Computed values

compound	symmetry	method	result
RhPd	I41/amd	r2SCAN	density 12.12 g/cm³; mean distance to the nearest neighbour 2.726 Å; lattice constant a 3.855 Å; lattice constant c 7.718 Å; mean distance from the Pd site to its 12 nearest neighbours 2.727 Å
Co2OS	Pmmn	PBEsol	density 6.810 g/cm³; mean distance to the nearest neighbour 1.975 Å; lattice constant a 2.986 Å; lattice constant b 3.901 Å; lattice constant c 6.948 Å; mean distance from the Co site to its first shell of neighbours 1.978 Å
BaNdV2O5	P4/mmm	PBEsol	density 7.025 g/cm³; mean distance to the nearest neighbour 2.094 Å; lattice constant a 3.871 Å; lattice constant c 7.312 Å; mean distance from the V site to its 5 nearest neighbours 1.948 Å
RhPt2NiAl4	Cmmm	r2SCAN	density 10.19 g/cm³; mean distance to the nearest neighbour 2.551 Å; lattice constant a 6.109 Å; lattice constant b 12.09 Å; lattice constant c 2.911 Å; mean distance from the Rh site to its 14 nearest neighbours 2.753 Å
WMo4Ge3	I4/mcm	r2SCAN	density 10.78 g/cm³; mean distance to the nearest neighbour 2.559 Å; lattice constant a 9.835 Å; lattice constant c 5.002 Å; mean distance from the Ge site to its 10 nearest neighbours 2.688 Å
Mg2ZnS2Se	I4mm	r2SCAN	density 3.937 g/cm³; mean distance to the nearest neighbour 2.529 Å; lattice constant a 3.722 Å; lattice constant c 15.65 Å; mean distance from the Mg site to its 6 nearest neighbours 2.632 Å
Au2Pt7	P-31m	r2SCAN	density 20.63 g/cm³; mean distance to the nearest neighbour 2.786 Å; lattice constant a 4.851 Å; lattice constant c 6.949 Å; mean distance from the Au site to its 12 nearest neighbours 2.821 Å
Sr2ZrTiN4	P4mm	r2SCAN	density 4.875 g/cm³; mean distance to the nearest neighbour 2.125 Å; lattice constant a 3.961 Å; lattice constant c 8.040 Å; mean distance from the Sr site to its first shell of neighbours 3.017 Å